Formula, Symmetry, lab value, Theory, Remark, Result
Ba2LuScAu2Te6, C2/m, -, r2SCAN, doubtful, mean electronic relative permittivity 9.463; long-wavelength refractive index (mean over directions) 3.076
MgCdZnSe3, P63mc, -, GAM, doubtful, mean electronic relative permittivity 5.961; long-wavelength refractive index (mean over directions) 2.442
BaSnO2, Pmmn, -, PBEsol, -, mean electronic relative permittivity 4.965; long-wavelength refractive index (mean over directions) 2.228
RbKBa4Bi2O10, C2/m, -, r2SCAN+D4, -, mean electronic relative permittivity 3.954; long-wavelength refractive index (mean over directions) 1.988
Cs3Au2I, P4/mmm, -, PBEsol, -, mean electronic relative permittivity 4.806; long-wavelength refractive index (mean over directions) 2.192
La2Si2O7, P43212, "La2Si2O7 (phase not stated): refractive index 1.762 (at 589 nm, greatest principal value)", r2SCAN+D3(BJ)-ATM, -, mean electronic relative permittivity 3.347; long-wavelength refractive index (mean over directions) 1.829; birefringence (extraordinary less ordinary index) -0.041
LiH3Si2O6, Fdd2, -, PBEsol, -, mean electronic relative permittivity 2.504; long-wavelength refractive index (mean over directions) 1.582
Li4SO, P4/mmm, -, PBEsol, -, mean electronic relative permittivity 3.663; long-wavelength refractive index (mean over directions) 1.914; birefringence (extraordinary less ordinary index) 0.010
Rb2CaZn2SeS3, Cm, -, PBEsol, -, mean electronic relative permittivity 4.734; long-wavelength refractive index (mean over directions) 2.176
MgCd2Zn3S6, P31m, -, PBEsol, -, mean electronic relative permittivity 5.738; long-wavelength refractive index (mean over directions) 2.396
Zn3AsPO8, P1, -, r2SCAN+D3(BJ), -, mean electronic relative permittivity 3.248; long-wavelength refractive index (mean over directions) 1.802
Mg2AgAlS4, I-42m, -, LDA, -, mean electronic relative permittivity 4.986; long-wavelength refractive index (mean over directions) 2.233; birefringence (extraordinary less ordinary index) -0.070